LAK gives NiCo3Si8 (space group Cmmm, #65) (remark: doubtful: it includes the strain energy of another functional's geometry) a ΔEf of -0.21 eV per atom. PET-OMat-S (machine-learned potential) gives Bi2Te3 (space group Fdd2, #43) (remark: doubtful: it relaxed to a cell whose proportions differ from the given one's by over 8%) a ΔEf of -0.14 eV per atom. As measured, Bi2Te3 (hexagonal, R-3m) has a formation enthalpy of -78.7 kJ/mol (298 K). DFT (PBEsol) gives MnFe2In3 (space group Cmmm) a ΔEf of 0.26 eV per atom. WC gives CrSi2 (space group Fddd, #70) a ΔEf of -0.38 eV per atom. In experiments on CrSi2 (P6222), the formation enthalpy is -23.1 kcal/mol (298 K). DFT (r2SCAN) predicts that Al7N3As3Sb (space group Imm2, #44) has a ΔEf of -0.62 eV per atom. hybrid DFT (HSE06) predicts that KB2SbO6 (space group R-3, #148) has a ΔEf of -2.14 eV per atom. r2SCAN+rVV10 gives NiAg6 (space group I4/mmm, #139) (remark: doubtful: it includes the strain energy of another functional's geometry) a ΔEf of 0.10 eV per atom. DFT (r2SCAN) gives Ba3SrPb2O8 (space group Amm2) a ΔEf of -2.24 eV per atom.